r2SCAN predicts that PtZrSi3 (P2/m) has a Pt-site bond length averaged over the 5 nearest neighbours of 2.374 angstrom.